With r2SCAN, we obtain for GaAl₃O₆ in R3̄ a formation energy of -3.0 eV/atom.